| formula | symmetry | functional | result | experimental value |
|---|---|---|---|---|
| Zn4Ta2O9 | P-3c1, no. 165 | HSE | computed minimum vertical gap between the valence and conduction bands 4.87 eV | - |
| ZnBe3Te4 | P-43m, no. 215 | r²SCAN | mass density 5.19 g/cm³; energy above the convex hull of competing phases 17 meV atom⁻¹; cohesive energy E_c 3.22 eV per atom | - |
| In4SnSe8 | R3m, no. 160 | r2SCANh | computed minimum vertical gap between the valence and conduction bands 0.68 eV; computed band gap in the presence of spin-orbit coupling 0.52 eV; mass density 5.69 g/cm³; energy above the convex hull of competing phases 22 meV atom⁻¹ | - |
| rock-salt lanthanum arsenide | - | the RPA on formation and cohesion (on r2SCAN's orbitals) | RPA formation energy -1.67 eV per atom | formation enthalpy -73 kcal/mol, or -1.58 eV/atom (NaCl structure) |